Eu3GdAl8 (R3m)
functional: DFT-r2SCAN
free-carrier plasma frequency: 2.69 eV
vF,rms: 3.24 ×10⁵ m/s
ρ0λ product: 23.4 ×10⁻¹⁶ Ω m²
minimum plasma frequency: 1.71 eV
largest intraband plasma frequency: 3.06 eV
product of bulk resistivity and mean free path (ρ0λ) along the optimal axis: 18.6 ×10⁻¹⁶ Ω m²

cubic PdRhSi (F4̄3m)
functional: DFT-r2SCAN
free-carrier plasma frequency: 6.41 eV
vF,rms: 7.63 ×10⁵ m/s
ρ0λ product: 10.1 ×10⁻¹⁶ Ω m²

tetragonal Pt₂S₄Sb (I4₁/a)
functional: DFT-r2SCAN
free-carrier plasma frequency: 1.72 eV
vF,rms: 2.56 ×10⁵ m/s
ρ0λ product: 46.2 ×10⁻¹⁶ Ω m²
minimum plasma frequency: 0.90 eV
largest intraband plasma frequency: 2.01 eV
product of bulk resistivity and mean free path (ρ0λ) along the optimal axis: 35.5 ×10⁻¹⁶ Ω m²

LaRuIrGa2 (I-4m2)
functional: DFT-r2SCAN
free-carrier plasma frequency: 2.42 eV
vF,rms: 3.49 ×10⁵ m/s
ρ0λ product: 33.7 ×10⁻¹⁶ Ω m²
minimum plasma frequency: 2.33 eV
largest intraband plasma frequency: 2.47 eV
product of bulk resistivity and mean free path (ρ0λ) along the optimal axis: 31.5 ×10⁻¹⁶ Ω m²

tetragonal AgGePt₅ (P4/mmm)
functional: DFT-r2SCAN
free-carrier plasma frequency: 5.67 eV
vF,rms: 5.41 ×10⁵ m/s
ρ0λ product: 9.56 ×10⁻¹⁶ Ω m²
minimum plasma frequency: 5.21 eV
largest intraband plasma frequency: 5.88 eV
product of bulk resistivity and mean free path (ρ0λ) along the optimal axis: 9.23 ×10⁻¹⁶ Ω m²

cubic DyGa₃Ru (Pm3̄m)
functional: DFT-r2SCAN
free-carrier plasma frequency: 3.55 eV
vF,rms: 4.96 ×10⁵ m/s
ρ0λ product: 20.9 ×10⁻¹⁶ Ω m²

orthorhombic AuTe₂Zr (Amm2)
functional: r2SCAN+rVV10
free-carrier plasma frequency: 4.46 eV
vF,rms: 7.80 ×10⁵ m/s
ρ0λ product: 20.1 ×10⁻¹⁶ Ω m²
minimum plasma frequency: 1.46 eV
largest intraband plasma frequency: 5.53 eV
product of bulk resistivity and mean free path (ρ0λ) along the optimal axis: 12.9 ×10⁻¹⁶ Ω m²

tetragonal Ce₂FeIr₃Si₄ (P4̄m2)
functional: DFT-r2SCAN
free-carrier plasma frequency: 1.52 eV
vF,rms: 1.84 ×10⁵ m/s
ρ0λ product: 45.3 ×10⁻¹⁶ Ω m²
minimum plasma frequency: 1.34 eV
largest intraband plasma frequency: 1.82 eV
product of bulk resistivity and mean free path (ρ0λ) along the optimal axis: 36.7 ×10⁻¹⁶ Ω m²

tetragonal GaHfNi₁₄ (P4/mmm)
functional: DFT-r2SCAN
free-carrier plasma frequency: 3.25 eV
vF,rms: 2.06 ×10⁵ m/s
ρ0λ product: 13.6 ×10⁻¹⁶ Ω m²
minimum plasma frequency: 2.78 eV
largest intraband plasma frequency: 3.46 eV
product of bulk resistivity and mean free path (ρ0λ) along the optimal axis: 12.7 ×10⁻¹⁶ Ω m²

monoclinic Ag₇Au₂Pt₂ (C2/m)
functional: DFT-r2SCAN
free-carrier plasma frequency: 5.16 eV
vF,rms: 7.93 ×10⁵ m/s
ρ0λ product: 15.3 ×10⁻¹⁶ Ω m²
minimum plasma frequency: 4.77 eV
largest intraband plasma frequency: 5.56 eV
product of bulk resistivity and mean free path (ρ0λ) along the optimal axis: 13.2 ×10⁻¹⁶ Ω m²

hexagonal As₂CoHf₆ (P6̄2m)
functional: DFT-r2SCAN
free-carrier plasma frequency: 3.54 eV
vF,rms: 4.09 ×10⁵ m/s
ρ0λ product: 16.2 ×10⁻¹⁶ Ω m²
minimum plasma frequency: 1.98 eV
largest intraband plasma frequency: 5.45 eV
product of bulk resistivity and mean free path (ρ0λ) along the optimal axis: 6.97 ×10⁻¹⁶ Ω m²

cubic AlMo₆Sn (Pm3̄)
functional: DFT-r2SCAN
free-carrier plasma frequency: 4.84 eV
vF,rms: 5.03 ×10⁵ m/s
ρ0λ product: 11.2 ×10⁻¹⁶ Ω m²

tetragonal In₃Sr₅ (I4/mcm)
functional: DFT-r2SCAN
free-carrier plasma frequency: 1.78 eV
vF,rms: 2.64 ×10⁵ m/s
ρ0λ product: 43.6 ×10⁻¹⁶ Ω m²
minimum plasma frequency: 1.74 eV
largest intraband plasma frequency: 1.85 eV
product of bulk resistivity and mean free path (ρ0λ) along the optimal axis: 40.4 ×10⁻¹⁶ Ω m²

Ni5Cu2SiB2 (P4/mbm)
functional: DFT-r2SCAN
free-carrier plasma frequency: 3.57 eV
vF,rms: 3.37 ×10⁵ m/s
ρ0λ product: 14.8 ×10⁻¹⁶ Ω m²
minimum plasma frequency: 2.78 eV
largest intraband plasma frequency: 4.78 eV
product of bulk resistivity and mean free path (ρ0λ) along the optimal axis: 8.56 ×10⁻¹⁶ Ω m²

tetragonal Ca₂Ga₁₂Ir (P4/mmm)
functional: DFT-r2SCAN
free-carrier plasma frequency: 4.87 eV
vF,rms: 7.59 ×10⁵ m/s
ρ0λ product: 17.6 ×10⁻¹⁶ Ω m²
minimum plasma frequency: 2.47 eV
largest intraband plasma frequency: 5.70 eV
product of bulk resistivity and mean free path (ρ0λ) along the optimal axis: 13.4 ×10⁻¹⁶ Ω m²

tetragonal B₄Rh₄Sc (P4₂/nmc)
functional: DFT-r2SCAN
free-carrier plasma frequency: 3.62 eV
vF,rms: 3.38 ×10⁵ m/s
ρ0λ product: 13.9 ×10⁻¹⁶ Ω m²
minimum plasma frequency: 3.21 eV
largest intraband plasma frequency: 3.81 eV
product of bulk resistivity and mean free path (ρ0λ) along the optimal axis: 13.2 ×10⁻¹⁶ Ω m²

tetragonal Co₃Fe₅ (I4/mmm)
functional: DFT-r2SCAN
free-carrier plasma frequency: 5.62 eV
vF,rms: 7.80 ×10⁵ m/s
ρ0λ product: 14.9 ×10⁻¹⁶ Ω m²
minimum plasma frequency: 5.48 eV
largest intraband plasma frequency: 5.68 eV
product of bulk resistivity and mean free path (ρ0λ) along the optimal axis: 14.4 ×10⁻¹⁶ Ω m²

tetragonal Ba₂Bi₄Li₃Mg (P4̄m2)
functional: r2SCAN+rVV10
free-carrier plasma frequency: 4.47 eV
vF,rms: 16.1 ×10⁵ m/s
ρ0λ product: 39.5 ×10⁻¹⁶ Ω m²
minimum plasma frequency: 0.15 eV
largest intraband plasma frequency: 5.47 eV
product of bulk resistivity and mean free path (ρ0λ) along the optimal axis: 26.4 ×10⁻¹⁶ Ω m²

trigonal Ag₇AlAu₃ (P3m1)
functional: DFT-r2SCAN
free-carrier plasma frequency: 5.77 eV
vF,rms: 9.17 ×10⁵ m/s
ρ0λ product: 14.6 ×10⁻¹⁶ Ω m²
minimum plasma frequency: 5.68 eV
largest intraband plasma frequency: 5.95 eV
product of bulk resistivity and mean free path (ρ0λ) along the optimal axis: 13.7 ×10⁻¹⁶ Ω m²

tetragonal Ag₃AlIn₄La₂ (P4̄m2)
functional: DFT-r2SCAN
free-carrier plasma frequency: 4.36 eV
vF,rms: 6.57 ×10⁵ m/s
ρ0λ product: 18.4 ×10⁻¹⁶ Ω m²
minimum plasma frequency: 3.29 eV
largest intraband plasma frequency: 4.80 eV
product of bulk resistivity and mean free path (ρ0λ) along the optimal axis: 15.3 ×10⁻¹⁶ Ω m²

SrCuAg (I-4m2)
functional: DFT-r2SCAN
free-carrier plasma frequency: 4.21 eV
vF,rms: 6.49 ×10⁵ m/s
ρ0λ product: 19.8 ×10⁻¹⁶ Ω m²
minimum plasma frequency: 3.82 eV
largest intraband plasma frequency: 4.88 eV
product of bulk resistivity and mean free path (ρ0λ) along the optimal axis: 13.6 ×10⁻¹⁶ Ω m²

tetragonal CuNbPdTi (P4mm)
functional: DFT-r2SCAN
free-carrier plasma frequency: 4.26 eV
vF,rms: 4.19 ×10⁵ m/s
ρ0λ product: 11.9 ×10⁻¹⁶ Ω m²
minimum plasma frequency: 3.58 eV
largest intraband plasma frequency: 4.56 eV
product of bulk resistivity and mean free path (ρ0λ) along the optimal axis: 10.2 ×10⁻¹⁶ Ω m²

tetragonal FeNb₂Pd (P4/mmm)
functional: DFT-r2SCAN
free-carrier plasma frequency: 5.12 eV
vF,rms: 4.98 ×10⁵ m/s
ρ0λ product: 9.82 ×10⁻¹⁶ Ω m²
minimum plasma frequency: 4.33 eV
largest intraband plasma frequency: 5.47 eV
product of bulk resistivity and mean free path (ρ0λ) along the optimal axis: 8.58 ×10⁻¹⁶ Ω m²

orthorhombic CrFe₅Ir₆ (Immm)
functional: DFT-r2SCAN
free-carrier plasma frequency: 2.76 eV
vF,rms: 3.07 ×10⁵ m/s
ρ0λ product: 22.1 ×10⁻¹⁶ Ω m²
minimum plasma frequency: 2.53 eV
largest intraband plasma frequency: 3.13 eV
product of bulk resistivity and mean free path (ρ0λ) along the optimal axis: 16.5 ×10⁻¹⁶ Ω m²